Calculated properties

crystal	system	method	number of gauche bonds in the tails [per cell]	mean number of bonds to the surface [per molecule]	mean bond length from the molecule's O to the surface's Cu [Å]
bare Cu(100)	ordered monolayer of the phosphonic acid C12H27O3P (R-PO(OH)2 → RPO3H* + ½ H2, R = dodecyl), 4.51 molecules per nm², 2 per cell	rev-vdW-DF2	0	2.5	2.05